First-principles data

| Compound | Space group | Case | Functional | Remark | Result |
|---|---|---|---|---|---|
| Si(111):H (one H atop each top-layer Si atom) at an added H coverage of 1.7 per nm² | - | 1.15 nm^2 surface supercell | r²SCAN+rVV10 | a rebuilt layer, which a real surface needn't reach | mean Bader charge (added H bonded to 1 Si) -0.67 e; mean H-Si bond length (added H bonded to 1 Si) 1.498 Å |
| tetragonal Au3Cd5 | I4/mcm | r2SCAN-relaxed structure | DFT (r2SCAN) | - | ballistic conductance per area (across the (001) plane) 0.356 ×10¹⁵ S/m²; ballistic conductance per area (across the (100) plane) 0.334 ×10¹⁵ S/m²; ballistic conductance per area (across the (110) plane) 0.308 ×10¹⁵ S/m²; ballistic conductance per area (across the (101) plane) 0.341 ×10¹⁵ S/m²; ballistic conductance per area (across the (111) plane) 0.341 ×10¹⁵ S/m² |